First-principles data

| formula | space group | system | theory | remark | enthalpy difference with respect to the WC-type structure [meV per atom] |
|---|---|---|---|---|---|
| WP | Fm-3m | at 2.5 GPa | r²SCAN | doubtful: it includes the strain energy of another functional's geometry | 857.5 |